Simulation summary

Ag2AuIn in P4/mmm, No. 123
functional: PET-OMAD-S (machine-learned potential)
volume: 17.8 Å³ per atom

LiZrRhGe in F-43m, No. 216
functional: MS2
volume: 14.9 Å³ per atom

LaY3O4Br2I2 in I4mm, No. 107
functional: r²SCAN+D3(BJ)
volume: 22.5 Å³ per atom

AuGaSTe in Cc
functional: HSE06
volume: 26.9 Å³ per atom